Simulation summary

[r²SCAN+rVV10] LaNiSi (Cmce): E_form = -0.76 eV atom⁻¹
[r2SCAN] Th2ZnSb2N2 (P-4m2): E_form = -1.20 eV atom⁻¹
[r2SCAN] double perovskite Sr2InTaO6: E_form = -2.98 eV atom⁻¹
[r²SCAN+D4] baddeleyite-type NbON: E_form = -2.06 eV atom⁻¹
[r2SCAN] AcPt2Si2 (P4/nmm): E_form = -1.11 eV atom⁻¹
[r²SCAN+rVV10] Zn4SiTe6 (P-421m): E_form = -0.40 eV atom⁻¹
[r2SCAN] Ni3GeSi5 (Imm2): E_form = -0.29 eV atom⁻¹
[r2SCAN] Ti2Pt2In (P4/mbm): E_form = -0.86 eV atom⁻¹
[r2SCAN] TaNb4Te2S2 (Cm): E_form = -0.69 eV atom⁻¹
[r2SCAN] ordered Zr0.5Ti0.5O (P-6): E_form = -2.81 eV atom⁻¹
[HSE06+D3] CsAs4O6F (C2/m): E_form = -1.46 eV atom⁻¹
[r²SCAN+rVV10] PbCuTaS4 (I-4): E_form = -0.72 eV atom⁻¹
[r²SCAN+rVV10] HoYCl6 (F222): E_form = -2.67 eV atom⁻¹
[optB86b-vdW] Ca2Ga2Se2S3 (P-3m1): E_form = -1.35 eV atom⁻¹
[r2SCAN] SmPd4In3 (Im-3m): E_form = -0.62 eV atom⁻¹
[r²SCAN+U] BaSrFe2O6 (P4/mmm): E_form = -2.19 eV atom⁻¹
[r²SCAN+U] BaNiF6 (R-3m): E_form = -2.69 eV atom⁻¹
[r2SCAN] U2Sn5Bi (Pmmm): E_form = -0.22 eV atom⁻¹
[r2SCAN] UPt4Au (F-43m): E_form = -0.68 eV atom⁻¹
[r2SCAN] NaZnAlF6 (Imma): E_form = -3.23 eV atom⁻¹
[r2SCAN] Th2RuPtSb4 (P-4m2): E_form = -0.75 eV atom⁻¹
[vdW-DF-cx] Li2PdCl6 (P-31m): E_form = -1.21 eV atom⁻¹
[r2SCAN] U2Fe4GeSi3 (Amm2): E_form = -0.38 eV atom⁻¹
[r²SCAN+rVV10] heterogenite (CoO2H) (R-3m): E_form = -1.29 eV atom⁻¹